Calculated properties

When Hf3ZrMo2Si4 (Amm2) is calculated with HISS, the volume is 16.5 Å³/atom.